Within r2SCAN, Zr4NiRu3 in Pmmm is found to have a ΔH<sub>f</sub> of -0.60 eV/atom.